crystal  symmetry  case  method  remark  result
hexagonal Rh₂Al₅  P6₃/mmc, No. 194  Ti-on-Rh substitution (12-fold site), on 1 of 8 sublattice sites  r2SCAN-L  -  density of states within about 0.4 eV of the Fermi energy 0.330 states/eV per atom
ScPt2Zn3  P6/mmm  neutral Sc vacancy, 36-atom cell  SCAN+rVV10  -  density of states within about 0.4 eV of the Fermi energy 0.441 states/eV per atom
Ti3C2N  C2/m  Mo substituting for Ti (site 2 of 2), 1 in 15  HISS+SOC  -  density of states within about 0.4 eV of the Fermi energy 0.204 states/eV per atom
monoclinic W₂Mo  C2/m, No. 12  -  PBEsol  -  density of states within about 0.4 eV of the Fermi energy 0.522 states/eV per atom
monoclinic FeCo₆Ni₂  C2/m, No. 12  -  PBEsol  -  density of states within about 0.4 eV of the Fermi energy 1.084 states/eV per atom; spin polarization around the Fermi energy -55.86 %; largest local magnetic moment (spin contribution) 2.520 Bohr magnetons
tetragonal CaCuPtGe₂  I4̄m2, No. 119  -  r2SCAN+D3(BJ)-ATM  -  density of states within about 0.4 eV of the Fermi energy 0.418 states/eV per atom
trigonal TiTa₂V₃C₃  P3m1, No. 156  Mn-on-vanadium substitution (site 1 of 3), on 1 of 12 sublattice sites  r2SCAN  -  density of states within about 0.4 eV of the Fermi energy 0.516 states/eV per atom; spin polarization around the Fermi energy -5.49 %; total magnetic moment per cell 2.048 Bohr magnetons; largest local magnetic moment (spin contribution) 2.654 Bohr magnetons
tetragonal Ge₁₃C  I4̄m2, No. 119  neutral vacant Ge site (site 6 of 7), 28-atom supercell  r2SCAN  -  density of states within about 0.4 eV of the Fermi energy 0.203 states/eV per atom
hexagonal W₂TiMoTe₈  P6̄m2, No. 187  -  PBEsol  -  density of states within about 0.4 eV of the Fermi energy 0.292 states/eV per atom
Zr6TiBi2  P31m  neutral Bi vacancy, 27-atom cell  LDA  -  density of states within about 0.4 eV of the Fermi energy 0.976 states/eV per atom
cubic PdNiIn₂  Fm3̄m, No. 225  neutral Pd-on-Ni antisite defect, 32-atom supercell  r2SCAN  -  density of states within about 0.4 eV of the Fermi energy 0.397 states/eV per atom
orthorhombic Sr₂Cu₃O₅  Cmmm, No. 65  -  r2SCAN  -  density of states within about 0.4 eV of the Fermi energy 0.257 states/eV per atom
trigonal LaSc₂NO₂  P3̄m1, No. 164  neutral C at an interstitial site, 54-atom supercell  PBEsol  -  density of states within about 0.4 eV of the Fermi energy 0.247 states/eV per atom
Y3ZrIr8  Cm  -  r2SCAN+SOC  doubtful: the average over energy may be far from the value at the Fermi level itself, and can even change the other way  density of states within about 0.4 eV of the Fermi energy 0.734 states/eV per atom
hexagonal Ti₆CoGa₂  P6̄2m, No. 189  Mn-on-Ti substitution (14-fold site), doped with 5.56% manganese  r2SCAN  -  density of states within about 0.4 eV of the Fermi energy 0.996 states/eV per atom; total magnetic moment per cell 0.088 Bohr magnetons; largest local magnetic moment (spin contribution) 3.638 Bohr magnetons; spin polarization around the Fermi energy 3.95 %
monoclinic Ba₂ZnAl₂  C2/m, No. 12  Au-on-Zn substitution, on 1 of 7 sublattice sites  PBEsol  -  density of states within about 0.4 eV of the Fermi energy 0.783 states/eV per atom
tetragonal NbWCr₂  P4/mmm, No. 123  Mo-on-W substitution, on 1 of 8 sublattice sites  r2SCAN  -  density of states within about 0.4 eV of the Fermi energy 0.620 states/eV per atom
monoclinic Zr₄ZnO₂  P2₁/m, No. 11  neutral Zr-on-Zn antisite defect, 28-atom supercell  HSEsol  -  density of states within about 0.4 eV of the Fermi energy 0.393 states/eV per atom
monoclinic HfZr₆N₇  C2/m, No. 12  neutral vacant N site (site 3 of 4), 28-atom supercell  PBEsol  -  density of states within about 0.4 eV of the Fermi energy 0.324 states/eV per atom
tetragonal MnAu₄Ag  P4/mmm, No. 123  Mo-on-Mn substitution, on 1 of 4 sublattice sites  r2SCAN  not the ground state  density of states within about 0.4 eV of the Fermi energy 0.356 states/eV per atom; spin polarization around the Fermi energy 0.46 %; total magnetic moment per cell 16.49 Bohr magnetons; largest local magnetic moment (spin contribution) 4.380 Bohr magnetons
monoclinic Au₅Cu₇  C2/m, No. 12  neutral vacant Cu site (site 3 of 4), 36-atom supercell  HSE06  -  density of states within about 0.4 eV of the Fermi energy 0.226 states/eV per atom
tetragonal Ba₂Mg₄GaSn₃  P4̄m2, No. 115  neutral Ba interstitial, 30-atom supercell  SOGGA11  -  density of states within about 0.4 eV of the Fermi energy 0.229 states/eV per atom
tetragonal YSi₃  I4/mmm, No. 139  vanadium-on-Y substitution (site 2 of 2), on 1 of 8 sublattice sites  HSE06  -  density of states within about 0.4 eV of the Fermi energy 0.306 states/eV per atom; spin polarization around the Fermi energy 6.24 %; largest local magnetic moment (spin contribution) 2.674 Bohr magnetons
tetragonal Ba₂Cu₄SnSb₃  P4̄m2, No. 115  -  r2SCAN+D3(BJ)-ATM  -  density of states within about 0.4 eV of the Fermi energy 0.319 states/eV per atom
tetragonal HfTi₂NbN₄  P4mm, No. 99  C-on-N substitution (next to 1 Hf, 4 Nb and 1 Ti), on 1 of 16 sublattice sites  PBEsol  -  density of states within about 0.4 eV of the Fermi energy 0.406 states/eV per atom
CuVO3  Im-3  -  mBEEF  doubtful: the average over energy may be far from the value at the Fermi level itself, and can even change the other way  density of states within about 0.4 eV of the Fermi energy 0.493 states/eV per atom
C15 TaV2  Fd-3m  Nb substituting for V, 1 in 16  AM05  -  density of states within about 0.4 eV of the Fermi energy 1.269 states/eV per atom
cubic SrAu₄Sb  F4̄3m, No. 216  neutral vacant Sb site, 24-atom supercell  MS1  -  density of states within about 0.4 eV of the Fermi energy 0.361 states/eV per atom
CrPd6Zn  Pmmm  Au substituting for Zn, 1 in 4  HSE06  -  density of states within about 0.4 eV of the Fermi energy 0.538 states/eV per atom; spin polarization around the Fermi energy -28.46 %; total magnetic moment per cell 3.408 Bohr magnetons; largest local magnetic moment (spin contribution) 3.577 Bohr magnetons
cubic Ti₆ZnBi  Pm3̄, No. 200  -  HSE03  -  density of states within about 0.4 eV of the Fermi energy 1.141 states/eV per atom
monoclinic Cu₂ZnAl₂  P2/c, No. 13  Ga-on-Zn substitution, on 1 of 6 sublattice sites  r2SCAN+D3(BJ)  -  density of states within about 0.4 eV of the Fermi energy 0.210 states/eV per atom
Hf4MnFe3  P4/mmm  neutral Hf vacancy (next to 4 Fe and 4 Mn), 32-atom cell  PBEsol  -  density of states within about 0.4 eV of the Fermi energy 0.739 states/eV per atom; spin polarization around the Fermi energy -31.51 %; total magnetic moment per cell 5.251 Bohr magnetons; largest local magnetic moment (spin contribution) 1.480 Bohr magnetons